Simulation summary

Calculations on the (001) surface of strontium gold germanide (Sr3Au2Ge2) (C2/m) (21.7 Å film) with optPBE-vdW yield a work function of 3.18 eV.
Calculations on the (001) surface of La-Rh-Al compound LaRhAl2 (Cmcm) (10.9 Å film) with HSE06 yield a work function of 3.86 eV.
Calculations on the (001) surface of V-Pd compound V2Pd3 (Cmcm) (8.7 Å film) with MS-B86bl yield a work function of 4.60 eV.
With r²SCAN, we obtain for a (001) film of Pd4Au3 (about 10 Å thick ({110} on the underlying cubic axes), with Pt for the outermost Pd) a work function of 5.23 eV.
Calculations on a (101) surface slab of Sr-Ni-Sn compound SrNi4Sn2 (about 8 Å thick, with Cu for the outermost Ni) with HISS yield a work function of 3.62 eV.
Calculations on the (110) surface of tungsten manganese silicide (WMn2Si) (Fm-3m) (4.1 Å film) with HISS (remark: doubtful) yield a work function of 4.94 eV.
Calculations on the (010) surface of Ru-Ga-Al compound Ru3GaAl2 (Cmmm) (6.3 Å film) with PBEsol yield a work function of 4.84 eV.
Calculations on the (100) surface of strontium copper nickel phosphide (SrCuNiP2) (I-4m2) (8.0 Å film) with PBEsol yield a work function of 3.55 eV.
With HSE12, we obtain for the (100) surface of MgGa2SiAs4 (I-42m) (8.7 Å film) a work function of 4.08 eV.
Calculations on the (110) surface of Mn-Fe-Ni compound Mn3FeNi2 (P4/mmm) (6.0 Å film) with HISS (remark: doubtful) yield a work function of 3.83 eV.
With r2SCAN+SOC, we obtain for the (101) surface of La-Ag-Sn compound La5Ag4Sn (P4/mmm) (14.6 Å film) a work function of 3.26 eV.
With BEEF-vdW, we obtain for the (110) surface of Sc-Ir-Co compound Sc2IrCo (Fm-3m) (8.9 Å film) (remark: doubtful) a work function of 4.17 eV.